Simulation summary

## Bi₂AuCa(1 0 0) slab (P4/nmm, #129), d_slab = 11.7 Å
r²SCAN-L results
work function φ: 3.76 eV

## ZrPdAg (I4mm), (110) surface, 9.8 Å film
mBEEF results
work function φ: 4.23 eV